Calculated properties

amorphous HfO2 with 6.7 OH per nm², reaction O-[C3H9Si]* + ZnEt2 → O-ZnEt* + [C3H9Si]Et (ZnEt2 = diethylzinc) at a full inhibitor layer of (dimethylamino)trimethylsilane (bound by SiMe3(NMe2) + H* → SiC3H9* + C2H7N; 2.5 per nm²), 1.19 nm² cell, gas at 10 Pa by transition-state theory on HSE06-D3(BJ)//r2SCAN+rVV10 (remark: not checked against measurements; one patch of a glass that a learned potential made; with estimated vibrations) → lg(r_net / s⁻¹) per site, competing pathways excluded, T = 150 °C -20.9, lg(r_net / s⁻¹) per site, competing pathways excluded, T = 250 °C -17.3, lg(r_net / s⁻¹) per site, competing pathways excluded, T = 350 °C -14.8
clean copper (111) surface, reaction [C4H9S]* + Ru(acac)2(CO)2 → acac* + [C4H9S]Ru(acac)(CO)2 (Ru(acac)2(CO)2 = bis(acetylacetonato)dicarbonylruthenium) at a full inhibitor layer of butanethiol (bound by BuSH → C4H9S* + ½ H2; 6.1 per nm²), less one molecule per cell,, 1.48 nm² cell, gas at 10 Pa by transition-state theory on r2SCAN+rVV10 (remark: not checked against measurements; a lower path may exist; a surface atom is drawn up, over an unknown barrier; an inhibitor lifts off the surface, over an unknown barrier; from a constrained structure, not a true saddle; the final products' energy is unknown; with estimated vibrations) → lg(r_net / s⁻¹) per site, competing pathways excluded, T = 150 °C -49.9, lg(r_net / s⁻¹) per site, competing pathways excluded, T = 250 °C -40.8, lg(r_net / s⁻¹) per site, competing pathways excluded, T = 350 °C -34.5
(2×1) oxygen-covered W(110) surface (½ ML in threefold sites), reaction [C6H6N]* + MoO2Cl2 → Cl* + [C6H6N]MoO2Cl at a full inhibitor layer of aniline (bound by aniline → C6H6N* + ½ H2; 3.5 per nm²), 1.70 nm² cell, gas at 10 Pa by transition-state theory on optB88-vdW//r2SCAN+rVV10 (remark: not checked against measurements; an unconfirmed saddle; with estimated vibrations) → lg(r_net / s⁻¹) per site, competing pathways excluded, T = 250 °C -13.7, lg(r_net / s⁻¹) per site, competing pathways excluded, T = 400 °C -10.8, lg(r_net / s⁻¹) per site, competing pathways excluded, T = 550 °C -9.0
bare TiN(100), reaction RuO4 → RuO4* (between the inhibitors) at a full inhibitor layer of 1-hexyne (bound by BuCCH → C6H9* + ½ H2; 5.6 per nm²), 1.78 nm² cell, gas at 10 Pa by transition-state theory on optB88-vdW//r2SCAN+rVV10 (remark: not checked against measurements; from a constrained structure, not a true saddle; its electronic state is in doubt; other bonds change too; the adsorbed precursor is ionized, so this holds only at about one per cell; the inhibitors move aside, over an unknown barrier; the top may be a constrained point on the way into the layer; with estimated vibrations) → lg(r_net / s⁻¹) per site, competing pathways excluded, T = 150 °C 4.3, lg(r_net / s⁻¹) per site, competing pathways excluded, T = 250 °C 4.2, lg(r_net / s⁻¹) per site, competing pathways excluded, T = 350 °C 3.9
bare Ru(0001), reaction AlEt3 → AlEt2* + Et* (AlEt3 = triethylaluminium) at a full inhibitor layer of butanethiol (bound by BuSH → C4H9S* + ½ H2; 5.7 per nm²), 1.57 nm² cell, gas at 10 Pa by transition-state theory on rev-vdW-DF2//r2SCAN+rVV10 (remark: not checked against measurements; from a constrained structure, not a true saddle; the final products' energy is unknown; the inhibitors move aside, over an unknown barrier; with estimated vibrations) → lg(r_net / s⁻¹) per site, competing pathways excluded, T = 150 °C -42.6, lg(r_net / s⁻¹) per site, competing pathways excluded, T = 250 °C -35.0, lg(r_net / s⁻¹) per site, competing pathways excluded, T = 350 °C -29.8
dehydrated surface of amorphous SiO2 bearing strained, exposed Si centers and 1.4 free OH groups per square nanometer, reaction HfCl4 → HfCl3* + Cl* (opening one of the surface's Si-O bonds), 1.45 nm² cell, gas at 10 Pa by transition-state theory on HSE06-D3(BJ)//r2SCAN+rVV10 (remark: r2SCAN+rVV10 missed its lab check on sticking probabilities; a higher saddle may lie on the way; one patch of a glass that a learned potential made; the slab has a lower form) → lg(r_net / s⁻¹) per site, competing pathways excluded, T = 150 °C 4.2, lg(r_net / s⁻¹) per site, competing pathways excluded, T = 250 °C 4.1, lg(r_net / s⁻¹) per site, competing pathways excluded, T = 350 °C 4.1, lg(r_net / s⁻¹) per site, competing pathways excluded, T = 450 °C 4.0